Simulation summary

With PBE0-D3(BJ)/SMD//B3LYP-D4, we obtain for the aqueous cleavage of the Si-N bond of Si(NH2)3-NHSiH3 (a cluster model of silicon nitride) by water (helped by NH4⁺) (3 further explicit waters, etchant at 1 mol/L, associative path) (remark: this method missed its lab check) a TS4 Gibbs energy ΔG referenced to the separate reactants at 25 °C (transfer of hydrogen) of 8.7 kJ/mol, a G_rel of the 4th intermediate (adduct, 25 °C, separated reactants as reference) of 5.3 kJ/mol, a ΔG(TS5) vs. separated reactants (H transfer, 25 °C) of 12.5 kJ/mol, a G_rel of the 5th intermediate (adduct, T = 25 °C, referenced to separated reactants) of 1.7 kJ/mol, a Gibbs free energy of TS6 (Si-N bond cleavage) relative to the separated reactants at 25 °C of 7.6 kJ/mol and a Gibbs free energy of the product complex relative to the separated reactants at 25 °C of -70.1 kJ/mol. With LC-ωPBE-D3(BJ)/SMD//B3LYP-D4, we obtain for the aqueous reaction CH3C(O)OOH + SiHF2(SiH3) → CH3COOH + SiF2(OH)(SiH3) (undissociated molecules at 1 mol/L in pure water, no explicit solvent) (remark: checked against only a few measurements) a free-energy change ΔG from reactants to products at 25 °C of -459.6 kJ/mol. Calculations on a surface Ru atom (bonded to H and 9 Ru, and to C and Hf of the adsorbate; 0.1 Å above the adsorbate-free surface's top heavy atom) beside reacted Hf(MeCp)2Me(OMe) (split into C13H17HfO (on Ru) and CH3 (on Ru)) on bare Ru(0001) (coverage 0.63 per nm²) with r²SCAN ΔSCF on r²SCAN+rVV10 geometries (remark: its lab check passed, but had no case like this; other products may be lower) yield a BE(Ru 3d5/2) relative to the Fermi edge with single-line experimental calibration of 279.71 eV, a Ru 3d5/2 core-level shift with respect to the substrate line of -0.29 eV, a Ru 3d5/2 core-level shift excluding final-state screening, relative to the same line of the substrate of -0.23 eV and a Ru 3d5/2 final-state shift vs. the substrate line of -0.06 eV. Calculations on an N atom (in H3N2; bonded to H and N, and to 2 Ir of the surface) of the adsorbed product of the step N2H4 → NHNH2* + H* (N2H4 dissociates at a bond to H) on bare (111)-oriented iridium surface (coverage 0.98 per nm²) with r²SCAN on r²SCAN+rVV10 geometries (remark: the product may have lower forms) yield a Q_Bader of N (ground state) of -0.71 e, a N Bader charge (core-hole state, incl. hole charge) of -0.81 e and a Bader electrons gained by the adsorbate upon core-hole creation (overestimates the charge transfer) of 0.72. Calculations on the Σ5 (210)[001] symmetric tilt grain boundary in CsCl-type IrAl with r²SCAN + Landauer transport (remark: this method missed its lab check on pure metals' clean boundaries; may not be converged) yield a specific resistance of 10.2 fΩ m², an electron reflection coefficient R (mean) of 76.1 % and a Landauer–Büttiker conductance per unit area of 0.07469 ×10¹⁵ S/m². Calculations on SiClF3* on Si-terminated NiSi2(111) with rev-vdW-DF2 yield a F–Si bond length in the adsorbate of 1.58 angstrom and a Si–Cl bond length in the adsorbate of 2.01 angstrom. Calculations on the gas-phase reaction SiBr2(CH3)2 → SiBr(CH2)(CH3) + HBr with ωB97M-V//PBE0-D3(BJ) (remark: not checked against measurements) yield an enthalpy change for the reaction at 298 K of 324.8 kJ/mol. Calculations on BF* + H* → HF* + B* on Mo(111) with optB88-vdW//rev-vdW-DF2 (remark: the same calculation in rev-vdW-DF2 missed its lab check; only an estimate, as no saddle converged) yield an activation energy Ea (reference: reactants adsorbed separately) of 1.61 eV. With LDA, we obtain for polar orthorhombic (Pca21) HfO2 with Zr on 75% of the cation sites, with the dopants filling adjacent cation planes in turn, normal to the polar phase's c axis (stress-free, Zr24Hf8O64 cell, single domain, axis 1 the long one and 3 along the polarization as counted from fluorite) (remark: not checked against measurements) a stiffness coefficient C11 of 412 GPa, a stiffness coefficient C22 of 401 GPa, a stiffness coefficient C33 of 381 GPa, a stiffness coefficient C23 of 135 GPa, a stiffness coefficient C13 of 131 GPa and a stiffness coefficient C12 of 169 GPa. Calculations on the decomposition of CH3CH2CHC* into CH3CHCHC* and H* over Ni/Si-terminated NiSi(010) (lattice constants ordered b < a < c) with harmonic transition-state theory on rev-vdW-DF2 (remark: this method missed its lab check on barriers) yield a decadic logarithm of the forward rate coefficient in s⁻¹ at 200 °C of 6.4, a decadic logarithm of the forward rate coefficient in s⁻¹ at 300 °C of 7.6, a decadic logarithm of the forward rate coefficient in s⁻¹ at 400 °C of 8.5 and a lg(k_rev/s⁻¹) at 300 °C, site-normalised, unit coverages of 5.2. Calculations on the etch step (*O)3Si(OH) + HF(g) + H2O(g) → (*O)2SiF(OH) + *OH + H2O(g) (HF breaking the Si-O back bond, with H2O as the proton's relay) on amorphous SiO2 with 4.1 OH per nm² (at a site where one Si atom starts bonded to O at 1.59, O at 1.61, O at 1.64, O at 1.65 Å, 1.45 nm² cell) with HSE06-D3(BJ)//r²SCAN+rVV10 (remark: not checked against measurements; a better way to the gas may need less; one patch of a glass that a learned potential made; one site of one small amorphous model; the surface is metastable, as it has a lower form) yield an E_des of the gaseous product of 0.74 eV. With rev-vdW-DF2, we obtain for CHOH* -> COH* + H* on IrSi(011) with Si termination, in the b < a < c setting (remark: not checked against measurements) a ΔE of reaction with adsorbates at infinite separation of 0.22 eV. Calculations on COS on the Si(100)-(2×1):H surface, one H on every dimer atom (coverage 0.85 per nm², intact) with r²SCAN+rVV10 (remark: at best metastable, as a reacted form is lower in r2SCAN+rVV10) yield a minimum nonbonded O(ads)···Si(surf) distance of 3.48 angstrom, a largest change in sulfur-carbon bond length on adsorption of -0.002 angstrom and a largest change in carbon-oxygen bond length on adsorption of 0.001 angstrom. Calculations on gaseous TiF with PBE0-D3(BJ) yield a r(Ti-F) between the central atom and the ligand of 1.798 angstrom, a central Ti atomic charge from intrinsic atomic orbitals of 0.57 e and a Bader charge of the central Ti atom of 0.74 e. Calculations on the reaction SiH3N(CH3)2* → N(CH3)2* + SiH3* on Si-terminated PtSi(011) (axes b < a < c) with harmonic transition-state theory on RPBE//rev-vdW-DF2 yield a decadic logarithm of the forward rate coefficient in s⁻¹ at 200 °C of 7.4, a decadic logarithm of the forward rate coefficient in s⁻¹ at 300 °C of 8.3, a decadic logarithm of the forward rate coefficient in s⁻¹ at 400 °C of 9.0, a lg(k_rev/s⁻¹) at 300 °C, site-normalised, unit coverages of -2.9 and a reactive sticking coefficient at 300 °C (log10) of -7.8. Calculations on vacancy-mediated copper diffusion in RuTi (space group Pm-3m) (on Ru's site, paired with a vacancy of Ru, rich limits set by the pure elements or spontaneous vacancies, ignoring other compounds) with PBEsol on r²SCAN geometries (remark: the same calculation in r2SCAN missed its lab check; an upper bound; diffusion in real samples may be far faster) yield an Ea for diffusion, equilibrium cv, Ru-rich of 6.64 eV and an Ea for diffusion, equilibrium cv, Ti-rich of 5.13 eV.